Calculated properties

tetragonal LaCaSe₂ (P4/mmm), +1.5% (001) biaxial strain by PBEsol+SOC -> V/N 27 Å³/atom
tetragonal Pb₃AuRh₄ (P4/mmm) by PET-OMat-S (machine-learned potential) -> isotropic shear modulus μ (Hill approximation) 24.08 GPa, aggregate Young's modulus Y (VRH) 67.89 GPa, elastic stiffness c11 153.6 GPa, elastic stiffness c12 101.7 GPa, elastic stiffness c13 115.6 GPa, elastic stiffness c33 154.7 GPa
monoclinic SnCdCu₂SeTe₃ (Cm) by vdW-DF3-opt1 (remark: doubtful: it includes the strain energy of another functional's geometry) -> E_f -0.2 eV atom⁻¹
monoclinic yttrium disilicate (Y₂Si₂O₇) (P2₁/m), -2% (001) biaxial strain by DFT (r2SCAN) -> ΔE vs. the undeformed cell 8.438 meV per atom, mean in-plane normal stress in the tension-positive convention -5.087 GPa
CaAt2 (P-3m1), +1% biaxial strain in the (0001) plane by PET-MAD-S 1.6+D3(BJ) (machine-learned potential) -> V/N 42 Å³/atom
tetragonal W₅Ta₄Hf (P4/mmm) by DFT (r2SCAN) -> unit cell dimension a 3.240 angstrom, c-axis length 16.32 angstrom, mass per unit volume 17.66 g/cm3, mean nearest-neighbour (NN) spacing 2.799 angstrom, d_min(W–first shell) 2.775 angstrom, d_max from W to its first coordination shell 3.506 angstrom
AgAu6In2 (C2/m) by SCAN -> D(E) averaged from about 0.2 eV below to about 0.2 eV above EF 0.298 states/eV per atom
BaV3O8 (C2/m), -1% biaxial strain in the (001) plane by DFT (r2SCAN) -> computed E_gap 0.0 eV
Ag4Hg5Al (P4/mmm), on the lattice of Ag4Zn5Al by DFT (PBEsol) -> computed E_gap 0.0 eV
trigonal PtMoHfS₆ (P3m1) by DFT (LDA) -> D(E) averaged from about 0.2 eV below to about 0.2 eV above EF 0.207 states/eV per atom
BaLaFeRuO6 (P-421m) by mBEEF -> D(E) averaged from about 0.4 eV below to about 0.4 eV above EF 0.234 states/eV per atom, spin polarisation near the Fermi level -64.21 %, largest single-site spin moment (m_max) 3.945 Bohr magnetons
As4Al2NSb5 (Pm) by DFT (PBEsol) -> V/N 25 Å³/atom